Calculations on ZrTi2Ta6 (C2/m) with PBEsol yield a mean distance d_avg of the 14 nearest atoms from the Ta site of 3.038 Å.